Simulation summary

According to rev-vdW-DF2//r2SCAN+rVV10, initially bare β-Si3N4(10-10), after replacing 4.5 N per nm² by 3 Br each (1.32 nm² cell) (remark: a rebuilt layer, which a real surface needn't reach) has a change in vacuum level on surface modification, aligned to the potential in the slab interior of -0.12 eV.